We ran GGA-PBEsol on orthorhombic AlPd2Pt [Fmmm, #69] and found that its formation energy from the elements is -0.7 eV/atom.
When ZrSi5N8 [I-4] is calculated with LDA, the formation energy from the elements is -1.3 eV/atom.
We ran mBEEF on rhombohedral SnGeSe2 [R-3m, #166] (remark: doubtful: the cell isn't fully relaxed) and found that its formation energy from the elements is -0.2 eV/atom.
When Ni2CoGe [F-43m] is calculated with r²SCAN, the formation energy from the elements is -0.1 eV/atom.
When RbLiHfF6 [P312] is calculated with PET-MAD-S 1.6 (machine-learned potential), the formation energy from the elements is -3.7 eV/atom.
When monoclinic Ga2AuAg7Sb [Cm, #8] is calculated with MACE-MPA-0 (machine-learned potential), the formation energy from the elements is 0.0 eV/atom.
We ran PET-MAD-S 1.6 (machine-learned potential) on monoclinic InAlHgS2Te2 [C2, #5] and found that its formation energy from the elements is -0.6 eV/atom.
We ran SevenNet-0 (machine-learned potential) on rhombohedral Pd2Co7Y3 [R-3m, #166] and found that its formation energy from the elements is -0.3 eV/atom.
When trigonal Cu2Ru [P-3m1, #164] is calculated with PET-OMat-S (machine-learned potential), the formation energy from the elements is 0.2 eV/atom.
We ran r2SCAN+rVV10 on cubic AlPtMnNb [F-43m, #216] and found that its formation energy from the elements is -0.4 eV/atom.
We ran HSE06 on cubic Mg2NF [Fd-3m, #227] (remark: doubtful: it includes the strain energy of another functional's geometry) and found that its formation energy from the elements is -1.8 eV/atom.
When infinite-layer CuSrO2 is calculated with RPA@r2SCAN, the formation energy from the elements is -1.9 eV/atom.